Computed values

[r2SCAN molecular dynamics] α-quartz SiO2(0001) with 9.7 F per nm², recoil ejection of SiF2 from the surface, kick along the outward normal to the group SiF2 as a whole, which has 2 Si-O bonds to the surface and whose Si lies 1.29 Å below the highest atom, 1.44 nm² cell at 0 K, one trajectory after a recoil of 17.83 eV, the departing fragment being the kicked atoms with any ligands that hung on them, less any that have broken away (remark: may be off, as the trajectory didn't conserve energy well): retarding force on the leaving fragment at 235.35 fs = -0.59 eV/Å, retarding force on the leaving fragment at 295.35 fs = 0.63 eV/Å, retarding force on the leaving fragment at 361.56 fs = 0.21 eV/Å